First-principles data

When a N–Sc defect pair (N_i–Sc_Ga) in GaN (charge 0, spin 1/2, about C1 symmetry, nucleus: Ga with 4 N at 1.91 to 1.96 Å, 4.39 Å from the atom with the most spin) is calculated with PBEsol on HSE06 geometries (remark: the isotropic part lacks core polarization), the isotropic hf interaction constant a of ⁶⁹Ga is 16.4 MHz and the ⁶⁹Ga anisotropic hyperfine parameter b (A∥ = a + 2b) is 1.85 MHz. We ran r2SCAN on HSE06 geometries on interstitial C in beta-Ga2O3 in C2/m (charge +1, spin 1/2, about C1 symmetry, nucleus: Ga with 3 O at 1.82 to 1.86 Å and 1 C at 1.89 Å, 1.89 Å from the atom with the most spin) (remark: this charge is never the stable one; the isotropic part lacks core polarization; in a test radical the isotropic part was over 25% off the all-electron value) and found that its isotropic hf interaction constant a of ⁶⁹Ga is -127 MHz and its ⁶⁹Ga anisotropic hyperfine parameter b (A∥ = a + 2b) is 12.4 MHz. We ran r2SCAN on HSE06 geometries on a Ga–B defect pair (Ga_As–B_Ga) in GaAs (charge +1, spin 1/2, about Cs symmetry, nucleus: Ga with 4 As at 2.45 to 2.47 Å, 6.24 Å from the atom with the most spin, mean of 2 alike) (remark: probably depends on the cell's size; the isotropic part lacks core polarization; in a test radical the isotropic part was over 25% off the all-electron value) and found that its isotropic hf interaction constant a of ⁶⁹Ga is 15.8 MHz and its ⁶⁹Ga anisotropic hyperfine parameter b (A∥ = a + 2b) is 6.53 MHz. We ran PBEsol on HSE06 geometries on an Y–Ga defect pair (Y_Al–Ga_Al) in sapphire (Al2O3) (charge -1, spin 1/2, about C1 symmetry, nucleus: Ga with 4 O at 1.88 to 2.23 Å, part of the defect and with the most spin) (remark: this charge is never the stable one; the isotropic part lacks core polarization) and found that its isotropic hf interaction constant a of ⁶⁹Ga is 6547 MHz and its ⁶⁹Ga anisotropic hyperfine parameter b (A∥ = a + 2b) is 28.2 MHz. When a Mn–Ga defect pair (Mn_i–Ga_Si) in Si (charge 0, spin 2, about Cs symmetry, nucleus: Ga with 4 Si at 2.34 to 2.47 Å and 1 Mn at 2.49 Å, part of the defect, 2.49 Å from the atom with the most spin) is calculated with HSE06 (remark: the isotropic part lacks core polarization), the isotropic hf interaction constant a of ⁶⁹Ga is -20.4 MHz and the ⁶⁹Ga anisotropic hyperfine parameter b (A∥ = a + 2b) is -2.97 MHz. When Os substituting for Ga (Os_Ga) in GaP (charge 0, spin 1/2, about C3v symmetry, nucleus: Ga with 4 P at 2.36 to 2.40 Å, 3.82 Å from the atom with the most spin, mean of 6 alike) is calculated with DD-PBE0 on HSE06 geometries (remark: the isotropic part lacks core polarization), the isotropic hf interaction constant a of ⁶⁹Ga is 23.0 MHz and the ⁶⁹Ga anisotropic hyperfine parameter b (A∥ = a + 2b) is 1.11 MHz. We ran DD-PBE0 on HSE06 geometries on W substituting for In (W_In) in ZnGaInO4 in P2/m (Ga and Zn ordered in rows, charge +2, spin 1/2, on the In site with 6 O at a mean 2.19 Å, about Ci symmetry, nucleus: Ga with 5 O at 1.86 to 2.11 Å, 3.64 Å from the atom with the most spin, mean of 2 alike) (remark: sensitive to the k-mesh; the isotropic part lacks core polarization) and found that its isotropic hf interaction constant a of ⁶⁹Ga is 28.7 MHz and its ⁶⁹Ga anisotropic hyperfine parameter b (A∥ = a + 2b) is 1.44 MHz. We ran DD-PBE0 on HSE06 geometries on an O–Ga defect pair (O_N–Ga_Al) in AlN (charge 0, spin 1/2, about Cs symmetry, nucleus: Ga with 3 N at 1.96 to 1.97 Å, part of the defect and with the most spin) (remark: this charge is never the stable one; the isotropic part lacks core polarization) and found that its isotropic hf interaction constant a of ⁶⁹Ga is 2791 MHz and its ⁶⁹Ga anisotropic hyperfine parameter b (A∥ = a + 2b) is 84.3 MHz.